Simulation summary

Crystal, Symmetry, System, Theory, Remark, Enthalpy of formation [eV/atom]
MoTaSnS6, Cm, -, rVV10, -, -0.78
Cr3NiP4, P-1, -, PET-OMat-S (machine-learned potential), not the ground state, -0.51
In3AuSb4, P4/mmm, -, DFT-PBEsol, -, -0.01
Cu4Al3, R3, -, DFT-HSE06, -, -0.14
Au6Si2O7, P2/c, -, DFT-r2SCAN, -, -0.96
CdHg3BeTe5, R3m, -, vdW-DF2, -, -0.08
Sc5As4Se, Immm, -, SevenNet-l3i5 (machine-learned potential), -, -1.45
Sc3TiAl2O9, P-3m1, -, MACE-MPA-0 (machine-learned potential), -, -3.01
CO2, C2/m, -, r²SCAN+rVV10, -, -0.85
Pd2Cu3Au3, P2/m, -, vdW-DF-cx, doubtful: it includes the strain energy of another functional's geometry, -0.02
Rh7Au2, P-31m, -, DFT-HSE06, doubtful: it includes the strain energy of another functional's geometry, 0.16
Ga2Al4N3As3, P3m1, -, MACE-MPA-0 (machine-learned potential), -, -0.44
Pt7Ni, Fm-3m, spins ferromagnetic, DFT-r2SCAN, doubtful: it includes the strain energy of another functional's geometry, -0.04
Al4NAsSb2, P3m1, -, DFT-HSE06, doubtful: it includes the strain energy of another functional's geometry, -0.20
Mn4CuTe8, F-43m, -, PET-OMat-S (machine-learned potential), -, -0.23
Cr2Mn3Al, P4/mmm, -, WC, doubtful: it includes the strain energy of another functional's geometry, -0.15